Calculated properties

Within an independent-particle absorption spectrum (r²SCAN, shifted to HSE06's gap), zircon-type VLuO₄ in I4₁/amd is found to have a polarization anisotropy of the absorption onset of 0.05 eV, an absorption coefficient at 589 nm of 0.00 per μm, a birefringence (λ = 589 nm) of 0.175 and a theoretical blueshift of the optical absorption onset from the electronic band gap of 0.27 eV.